| formula | case | method | As self-force constant along the softest principal axis [eV/Å²] | intermediate principal value of the onsite force-constant tensor Φii of the arsenic atom [eV/Å²] | on-site force constant of As along the stiffest direction [eV/Å²] |
|---|---|---|---|---|---|
| wurtzite gallium mononitride | arsenic interstitial defect, charge +3 | hybrid DFT (HSE06) | 14.4 | 20.3 | 33.1 |